{"compound": "Gd3Tm3AuBi2", "space_group": "P-62m, No. 189", "method": "r²SCAN", "compression modulus [GPa]": 64}
{"compound": "HfW3O8", "space_group": "P3m1, No. 156", "method": "r²SCAN", "compression modulus [GPa]": 216}